{"formula": "monoclinic P21/c ZrO2 co-doped with Sc (12.5%) and Ta (12.5%) on the cation sublattice", "case": "fully relaxed, single Zr24Sc4Ta4O64 SQS", "xc": "r²SCAN+rVV10", "remark": "not checked against measurements", "ε_∞ (mean)": 4.94}
{"formula": "the reactant complex of the gas-phase protolysis Al(C2H5)3 + HCOOH → Al(C2H5)2(HCOO) + C2H6", "case": "singlet", "xc": "ωB97X-D3(BJ)", "r_H–C (bond formed during the reaction) [Å]": 1.95, "H-C MBO (bond formed on reaction)": 0.10}
{"formula": "amorphous SiO2 (low density)", "case": "one H2O molecule, most favorable site in one cell, center to nearest glass atom 3.02 Å before insertion, shortest contact after insertion 2.21 Å for H–O", "xc": "PBE0-D3(BJ) on r²SCAN+rVV10 geometries", "remark": "not checked against measurements; the glass is a bond-switching model", "insertion energy (from the gas phase, negative when bound) [eV]": -0.44}
{"formula": "clean monoclinic ZrO2(001) substrate after AlCl3 adsorption", "case": "non-dissociative adsorption, θ = 0.93 nm⁻²", "xc": "rev-vdW-DF2//r²SCAN+rVV10", "remark": "not checked against measurements; counts from the monomer, though the vapour can be largely dimers; the surface is metastable, as it has a lower form; at best metastable, as a reacted form is lower in r2SCAN+rVV10", "binding energy to the surface (negative if bound) [eV]": -3.12}
{"formula": "Mn(CO)5Cl (solid)", "case": "crystalline molecular solid, Pnma symmetry, primitive-cell Z = 4", "xc": "rev-vdW-DF2", "mass per unit volume [g/cc]": 2.029, "smallest lattice constant [Å]": 5.868, "intermediate unit cell dimension [Å]": 11.240, "max(a, b, c) [Å]": 11.439, "wavenumber of the softest optical mode at Γ [cm⁻¹]": 34}
{"formula": "indium gallium zinc oxide", "sg": "R3m", "case": "niobium incorporated on the gallium sublattice, ordered approximant, 1e20 defects/cc, each with charge +2, excl. free-carrier scattering, directional avg.", "xc": "HSE06 (partly with r²SCAN force constants) + T-matrix and Boltzmann transport", "remark": "the same calculation in r2SCAN missed its lab check on dopants that give free carriers; the defect's scattering is probably a little low; the real, disordered material conducts heat much less well", "κ_ph at T = 200 K [W m-1 K-1]": 37.6, "κ_ph at T = 400 K [W m-1 K-1]": 16.3, "κ_ph at T = 600 K [W m-1 K-1]": 10.5}
{"formula": "isolated Ni adatom on W(100)", "xc": "transition-state theory on r²SCAN+rVV10", "remark": "this method missed its lab check on barriers; the slab's magnetism may be an artefact; the prefactor is assumed, and may be tenfold off", "Γ_ex per path for adatom exchange with a surface atom at 25 °C [s⁻¹]": 1.1e-14, "Γ_ex per path for adatom exchange with a surface atom at 100 °C [s⁻¹]": 2.5e-09, "Γ_ex per path for adatom exchange with a surface atom at 250 °C [s⁻¹]": 0.0030, "Γ_ex per path for adatom exchange with a surface atom at 400 °C [s⁻¹]": 7.1}
{"formula": "Mo + Xe system (two neutral atoms in free space)", "case": "lowest-energy electronic solution found, classical scattering integral over the repulsive part of the pair potential, energy as E_CM", "xc": "scalar-relativistic Hartree-Fock", "remark": "not checked against measurements", "momentum-transport cross section for collisions at 100 eV [Å²]": 5.96, "momentum-transport cross section for collisions at 300 eV [Å²]": 3.68, "momentum-transport cross section for collisions at 1000 eV [Å²]": 1.97, "momentum-transport cross section for collisions at 3000 eV [Å²]": 1.06}
{"formula": "an isolated pair of neutral F and Ge atoms", "case": "lowest electronic state found", "xc": "scalar-relativistic r²SCAN", "HOMO energy at 1 Å [eV]": -2.93, "HOMO energy at 1.1 Å [eV]": -3.01, "HOMO energy at 1.2 Å [eV]": -3.16, "HOMO energy at 1.3 Å [eV]": -3.34, "HOMO energy at 1.4 Å [eV]": -3.55, "HOMO energy at 1.5 Å [eV]": -3.77}
{"formula": "gas-phase dissociative ionization e⁻ + Mg(NH2)(OiPr) → Mg(NH2) + OiPr⁺ (rearranged) + 2 e⁻", "xc": "r²SCAN-D4//ωB97X-D3(BJ)", "remark": "not checked against measurements", "thermodynamic threshold (T = 0 K) [eV]": 9.58}
{"formula": "perovskite SrTiO3 with 1 Hf for Ti in 4 formula units", "case": "(001) film at 0% biaxial strain, space group P1, pseudocubic axes a ≤ b, single domain at 0 K and fixed strain", "xc": "DFT (LDA)", "remark": "the same calculation in r2SCAN+rVV10 missed its lab check; for one orientation of the dopants; seems to include a switch that may be irreversible; the cell is polar, so this may be a frozen ferroelectric's response; its symmetry isn't settled; omits the quantum motion that keeps real SrTiO3 non-polar", "effective out-of-plane k value over ±1 MV/cm": 191, "induced OOP polarization at 1 MV/cm (dielectrically stiffer sense) [μC cm⁻²]": 4.86, "dielectric energy storage density under 1 MV/cm perpendicular to the film for the stiffer field sign [J/cm³]": 2.33}
{"formula": "amorphous In-Ga-Zn oxide (In:Ga:Zn = 4:2:3)", "case": "Zn atom (bonded to 5 O at 2.02 to 2.20 Å), defect-free, quenched sample 1", "xc": "LAK on r²SCAN geometries", "remark": "such values missed their lab check; a learned potential made the glass", "C_Q (e²qQ/h) of ⁶⁷Zn [MHz]": 15.0}
{"formula": "gaseous MoCl2(NMe2)", "case": "name: dichloro(dimethylamido)molybdenum", "xc": "B2GP-PLYP-D3(BJ)//ωB97X-D3(BJ)", "remark": "not checked against measurements", "VEA [eV]": 0.84, "adiabatic EA [eV]": 1.21}
{"formula": "Ca-doped m-Hf0.5Zr0.5O2 (P21/c), 3.12 cat% Ca, with 1.56% compensating O vacancies", "case": "epitaxially strained to the (001) plane of the polar phase at -2% biaxial strain, in its own lowest-energy orientation, single Zr16Hf15CaO63 SQS", "xc": "DFT-PBEsol", "remark": "not checked against measurements", "smallest pseudocubic lattice constant [Å]": 4.938, "middle pseudocubic lattice parameter [Å]": 5.140, "largest of the three pseudocubic cell lengths [Å]": 5.372}
{"formula": "oxygen vacancy in amorphous indium–gallium–zinc oxide (In:Ga:Zn atomic ratio 1:4:1)", "case": "mean of the values at the individual sites", "xc": "HISS", "remark": "a learned potential made the glass; not checked against measurements; in r2SCAN it would probably ionise first at most sites; a larger cell would probably lower r2SCAN's barrier at most sites", "minimum activation energy for a single vacancy jump, charge state 0 [eV]": 2.39}
{"formula": "initially clean TiN(100) after adsorption of 16.8 O atoms per nm²", "case": "reaction H2O(g) → O(surface) + H2(g), lateral cell area of 0.71 nm²", "xc": "RPBE//r²SCAN+rVV10", "remark": "not checked against measurements; a rebuilt layer, which a real surface needn't reach; the slab may be too thin", "mean energy of reaction for building up this coverage from zero [eV]": -0.52}
{"formula": "AlOF in amorphous form", "case": "reaction Al(C2H5)* + F* + C2H6(g) → Al(C2H5)2* + HF(g) at a top Al atom (originally bonded to 4 F and 2 O), rebuilt surface geometry, in-plane cell area 1.39 nm²", "xc": "ωB97M-V//r²SCAN+rVV10", "remark": "not checked against measurements; a state may be metastable; one site of one small amorphous model", "reaction energy of the ligand's uptake [eV]": 2.96}
{"formula": "amorphous In-Ga-Zn-O (In:Ga:Zn = 2:1:1)", "case": "O atom (bonded to 2 In and 1 Ga; 3.42 Å from the defect) at interstitial H (charge -1; as H on metal; nearest metals Zn at 1.5 Å, Ga at 2.1 Å, In at 2.6 Å, In at 3.2 Å and Ga at 3.5 Å)", "xc": "LAK on r²SCAN geometries", "remark": "such values missed their lab check; a learned potential made the glass; usually not the lowest form at this charge", "¹⁷O QCC (C_Q) [MHz]": 4.42}
{"formula": "Sc in place of Hf at the 180° domain wall on (010) in polar orthorhombic (Pca21) Hf0.5Zr0.5O2", "case": "with the tetragonal pattern kept and the polar layers in register, cations ordered in planes that alternate along c, charge -1, defect at (0, 0, 0) of the non-polar parent's cell, one defect per 53 Å² of wall", "xc": "PBEsol on r²SCAN+rVV10 geometries", "remark": "not checked against measurements; uncorrected for its images' field, which can attract the wall", "binding energy of the defect to the domain wall, positive for attraction [eV]": 0.001, "magnitude of ΔE between the domains on either side of the wall [eV]": 0.000}
{"formula": "pristine Rh(111)", "case": "surface Rh atom (bonded to 9 Rh, and to S of the adsorbate; 0.1 Å above the adsorbate-free surface's top heavy atom; one of 3 alike) beside reacted COS (split into CO (on Rh) and S (on Rh)), surface coverage 1.01 nm⁻²", "xc": "RPBE ΔSCF on r²SCAN+rVV10 geometries", "remark": "its lab check passed, but had no case like this; other products may be lower", "Rh 3d5/2 binding energy (referenced to the Fermi level, calibrated to one measured line) [eV]": 307.07, "Rh 3d5/2 binding energy shift relative to the substrate peak [eV]": -0.15}
{"formula": "Ar + Cs system (two neutral atoms in free space)", "case": "lowest-lying state found, measured from the free-atom dissociation limit", "xc": "scalar-relativistic r²SCAN", "remark": "not checked against measurements", "pair potential V(r) at r = 1.2 Å [eV]": 95.22, "pair potential V(r) at r = 1.3 Å [eV]": 68.12, "pair potential V(r) at r = 1.4 Å [eV]": 49.63, "pair potential V(r) at r = 1.5 Å [eV]": 36.40, "pair potential V(r) at r = 1.6 Å [eV]": 26.83, "pair potential V(r) at r = 1.8 Å [eV]": 14.69}
{"formula": "LaRuSi", "sg": "P4/nmm", "case": "structure optimized with r2SCAN", "xc": "LAK", "ballistic-limit conductance per cross-sectional area, current crossing the (001) plane [×10¹⁵ S/m²]": 0.519, "ballistic-limit conductance per cross-sectional area, current crossing the (100) plane [×10¹⁵ S/m²]": 0.424, "ballistic-limit conductance per cross-sectional area, current crossing the (110) plane [×10¹⁵ S/m²]": 0.435, "ballistic-limit conductance per cross-sectional area, current crossing the (101) plane [×10¹⁵ S/m²]": 0.488, "ballistic-limit conductance per cross-sectional area, current crossing the (111) plane [×10¹⁵ S/m²]": 0.466}
{"formula": "wurtzite Al0.75Sc0.25N with Mg on 2.08% of the cation sites and Zr on 2.08% of the cation sites", "case": "stress-free, one quasi-random Al34Sc12ZrMgN48 cell", "xc": "r²SCAN+rVV10", "effective coordination number of Al": 4.0, "d_mean(Al), bond length [Å]": 1.902, "effective coordination number of Sc": 4.0, "d_mean(Sc), bond length [Å]": 2.076, "effective coordination number of Mg": 4.0, "d_mean(Mg), bond length [Å]": 2.052}
{"formula": "the reaction MoH2Cp2* + O* → MoH2(cyclo[CCHCHCHCH])(Cp)* + OH* on Mo(110)", "xc": "RPBE//rev-vdW-DF2", "remark": "a lower minimum lies just before the saddle", "barrier height from the separately adsorbed reactants [eV]": 0.11}